Computed values

We ran r²SCAN+SOC on holes in TeSe2O6 (P2_1/c, no. 14) and found that its highest power factor normalised by the relaxation time at 300 K is 12 ×10¹⁰ W/(m K² s), its highest power factor normalised by the relaxation time at 600 K is 28 ×10¹⁰ W/(m K² s) and its highest power factor normalised by the relaxation time at 900 K is 41 ×10¹⁰ W/(m K² s).
We ran r²SCAN+SOC on electrons in Th2N2Te (I4/mmm) and found that its highest power factor normalised by the relaxation time at 300 K is 19 ×10¹⁰ W/(m K² s), its highest power factor normalised by the relaxation time at 600 K is 41 ×10¹⁰ W/(m K² s) and its highest power factor normalised by the relaxation time at 900 K is 58 ×10¹⁰ W/(m K² s).
We ran r²SCAN+SOC on electrons in Li2SnTeO6 (Pnn2, no. 34) and found that its highest power factor normalised by the relaxation time at 300 K is 2.8 ×10¹⁰ W/(m K² s), its highest power factor normalised by the relaxation time at 600 K is 7.6 ×10¹⁰ W/(m K² s) and its highest power factor normalised by the relaxation time at 900 K is 14 ×10¹⁰ W/(m K² s).
When electrons in SmN (Fm-3m, no. 225) is calculated with HSE06, the highest power factor normalised by the relaxation time at 300 K is 8.6 ×10¹⁰ W/(m K² s), the highest power factor normalised by the relaxation time at 600 K is 23 ×10¹⁰ W/(m K² s) and the highest power factor normalised by the relaxation time at 900 K is 41 ×10¹⁰ W/(m K² s).